{"formula": "Te2O3F2", "sg": "P-1", "case": "+3.6% uniaxial strain along [100]", "xc": "r2SCANh", "calculated direct gap Eg,dir [eV]": 4.702, "median energy of optical transitions [eV]": 8.244}
{"formula": "SnZnSSe", "sg": "P3m1", "case": "+2% biaxial strain in the (0001) plane", "xc": "HSE06", "calculated direct gap Eg,dir [eV]": 1.371, "hole eff. mass (directional harmonic avg.) [m₀]": 0.399}